DFT results

compound; symmetry; system; functional; remark; spin polarisation near the Fermi level [%]; net spin moment of the cell [μB]
tetragonal BiCu2La3O8; No. 99; Co replacing Cu (Co_Cu) (site 1 of 2), on 1 of 4 sublattice sites; PBEsol; doubtful; -55.09; 2.599